Computed values

Calculations on WCl6 adsorbed on hydroxylated m-ZrO2(-111), 4.5 bridging OH nm⁻² (adsorbed without dissociation, 0.75/nm²) with r2SCAN+rVV10 (remark: not checked against measurements; at best metastable, as a reacted form is lower in r2SCAN+rVV10; a bond of the surface opens) yield a ΔE_ads (negative means binding) of -1.55 eV.